1. amorphous InGaZnO4 of low density (5.24 g/cm³), O atom (bonded to 1 Ga and 2 Zn at 1.84 to 1.98 Å), defect-free, quenched sample 5: DFT-r2SCAN (remark: such values missed their lab check; a learned potential made the glass) quadrupole coupling C_Q of ¹⁷O 3.44 MHz, field-gradient asymmetry η 0.32